{"formula": "Mo(CO)₆ on NH/Mo(321) at a precoverage of 10.8 NH/nm²", "case": "lateral cell area: 1.67 nm²", "xc": "rev-vdW-DF2", "remark": "this method missed its lab check on clean surfaces; an adsorbed state may be short-lived; it binds differently on the clean surface", "change in adsorption energy from the clean surface (positive if weaker) [eV]": 4.90}
{"formula": "OOH on PF₃/Rh(111) at a precoverage of 3.0 PF₃/nm²", "case": "lateral cell area: 1.01 nm²", "xc": "rev-vdW-DF2", "remark": "this method missed its lab check on clean surfaces; an adsorbed state may be short-lived; a bond is so stretched that an adsorbate may be little more than its pieces; includes a transfer of charge that depends on the cell, and is probably overstated", "change in adsorption energy from the clean surface (positive if weaker) [eV]": -0.03}
{"formula": "HCOO adsorbed at Ru(0001) with 1.9 nm⁻² of pre-adsorbed chd", "case": "1.59 nm² cell, chd: 1,3-cyclohexadiene", "xc": "rev-vdW-DF2", "remark": "this method missed its lab check on clean surfaces; the clean surface's cell may differ in width", "change in adsorption energy from the clean surface (positive if weaker) [eV]": -0.09}
{"formula": "H* on Ir(111) precovered with 2.5 hfac/nm²", "case": "1.61 nm² cell, hfac: hexafluoroacetylacetonate", "xc": "optB88-vdW//rev-vdW-DF2", "remark": "the same calculation in rev-vdW-DF2 missed its lab check on clean surfaces; the clean surface's cell may differ in width", "change in adsorption energy from the clean surface (positive if weaker) [eV]": 0.05}
{"formula": "SiCl₄ adsorbed on Si-terminated MnP-structured RhSi(011) (b < a < c) precovered with 20.2 Rh nm⁻²", "case": "lateral cell area: 1.58 nm²", "xc": "rev-vdW-DF2", "remark": "this method missed its lab check on clean surfaces; it binds differently on the clean surface", "change in adsorption energy from the clean surface (positive if weaker) [eV]": -0.39}
{"formula": "SiH₃SiH₂SiH₂ on Ni/Si-terminated NiSi(111) with 1.3 iPr-amd nm⁻² preadsorbed", "case": "1.54 nm² cell, iPr-amd: N,N'-diisopropylacetamidinate", "xc": "r2SCAN+rVV10//rev-vdW-DF2", "remark": "the same calculation in rev-vdW-DF2 missed its lab check on clean surfaces; the clean surface's cell may differ in width", "change in adsorption energy from the clean surface (positive if weaker) [eV]": 0.00}
{"formula": "SiH3Cl adsorbed on Si-terminated C54-TiSi2(111) precovered with 10.3 CH3 per nm²", "case": "1.36 nm² cell", "xc": "optB88-vdW//rev-vdW-DF2", "remark": "the same calculation in rev-vdW-DF2 missed its lab check on clean surfaces; the surface itself rearranges; the layer rearranges into a lower form than its reference; a pose with a barely broken bond is lower; an adsorbed state may be short-lived; the layer has a lower arrangement that the search missed; may include a further rebuilding of the surface", "change in adsorption energy from the clean surface (positive if weaker) [eV]": -0.03}
{"formula": "Al(CH3)2Cl adsorbed on Al/Sc-terminated Al3Sc(111) precovered with 2.5 acac per nm²", "case": "2.03 nm² cell, acac: acetylacetonate", "xc": "optB88-vdW//rev-vdW-DF2", "remark": "the same calculation in rev-vdW-DF2 missed its lab check on clean surfaces; an adsorbed state may be short-lived; the clean surface's cell may differ in width; it binds differently on the clean surface", "change in adsorption energy from the clean surface (positive if weaker) [eV]": 0.00}
{"formula": "AlH3(N(CH3)3) adsorbed on Al/Ni-terminated NiAl(110) precovered with 1.2 iPr-dad per nm²", "case": "1.64 nm² cell, iPr-dad: 1,4-diisopropyl-1,4-diazabutadiene", "xc": "optB88-vdW//rev-vdW-DF2", "remark": "the same calculation in rev-vdW-DF2 missed its lab check on clean surfaces; the clean surface's cell may differ in width", "change in adsorption energy from the clean surface (positive if weaker) [eV]": 0.11}
{"formula": "atomic I adsorbed on Si-terminated CoSi2(111) precovered with 0.7 iPr-dad per nm²", "case": "1.49 nm² cell, iPr-dad: 1,4-diisopropyl-1,4-diazabutadiene", "xc": "optB88-vdW//rev-vdW-DF2", "remark": "the same calculation in rev-vdW-DF2 missed its lab check on clean surfaces; the clean surface's cell may differ in width", "change in adsorption energy from the clean surface (positive if weaker) [eV]": -0.09}